DFT results

Q: What does HSEsol give for the (11-20) surface of Mg2Pb3S4Se (R-3m) (4.0 Å film)?
A: The calculated direct gap Eg,dir is 3.140 eV.

Q: What does PET-OMat-S (machine-learned potential) give for ZrAgIn2 (P4/mmm)?
A: The cell volume per atom is 21.2 A^3/atom.

Task: estimate the MS1 result for Al substituting for Ni in NiHfP2 (P4/nmm) (1 in 8).
Answer: D(E) averaged from about 0.4 eV below to about 0.4 eV above EF 0.290 states/eV per atom

Task: estimate the HSE06 result for a (010)-oriented surface of La8Ag2Al (#12) (7.7 Å thick layer) (remark: doubtful: it includes the strain energy of another functional's geometry).
Answer: surface energy σ 0.82 J/m2

Task: estimate the r2SCAN result for a substitutional C impurity at the B site (3-fold site) in YNiB4 (#139) (1 out of 16).
Answer: D(E) averaged from about 0.4 eV below to about 0.4 eV above EF 0.269 states/eV per atom

Q: What does MACE-MPA-0 (machine-learned potential) give for LaAgOSe (#129)?
A: The Voigt–Reuss–Hill shear modulus is 31.50 GPa, the modulus of elasticity (Hill average) is 81.93 GPa, the single-crystal elastic constant C11 is 134.5 GPa, the single-crystal elastic constant C12 is 49.77 GPa, the single-crystal elastic constant C13 is 46.91 GPa and the single-crystal elastic constant C33 is 80.28 GPa.

Task: estimate the PBEsol result for a substitutional Cr impurity at the Mo site in MoNiP (#62) (1 out of 8).
Answer: lattice parameter a 5.745 Å, b-axis length 3.615 Å, unit cell dimension c 6.884 Å, average distance from the dopant site to its 15 nearest neighbors 2.731 Å and ΔV/V (per-atom volumes) -0.705 %

Task: estimate the r2SCAN+SOC result for a neutral S self-interstitial in Zr3AlS (#63) (30 atoms per supercell).
Answer: D(E) averaged from about 0.4 eV below to about 0.4 eV above EF 0.535 states/eV per atom

Q: What does r2SCAN give for a (100)-oriented surface of RbLiZnO2 (#119) (7.0 Å thick layer)?
A: The surface energy σ is 0.75 J/m2.

Q: What does HSE06 give for a substitutional Bi impurity at the Sn site in Ta6CoSn2 (#157) (1 out of 6)?
A: The D(E) averaged from about 0.4 eV below to about 0.4 eV above EF is 0.434 states/eV per atom.

Q: What does r2SCAN give for a neutral N vacancy (site 2 of 5) in GaAl4N5 (Cm) (50-atom cell, from the pure elements)?
A: The ΔEf is 5.13 eV.

Task: estimate the GW (G0W0 from PBEsol) result for InGaAl3P5 (#8).
Answer: calculated largest spacing between adjacent energy levels near the Fermi level 1.631 eV and calculated gap between the highest occupied and lowest unoccupied levels 1.631 eV

Task: estimate the SevenNet-l3i5 (machine-learned potential) result for Mn substituting for Co in Mo2Rh3Co3 (P-6m2) (1 in 9).
Answer: substitutional energy -0.15 eV

Q: What does r2SCAN give for a (100)-oriented surface of CaLa2Pt2 (#127) (11.9 Å thick layer)?
A: The D(E) averaged from about 0.2 eV below to about 0.2 eV above EF is 0.884 states/eV per atom.

Task: estimate the r2SCAN result for the (001) surface of DyNiIn2 (Cmcm) (3.7 Å film).
Answer: surface energy σ 1.26 J/m2

Task: estimate the HISS result for Nb2CrCo (#123).
Answer: calculated band gap 0.00 eV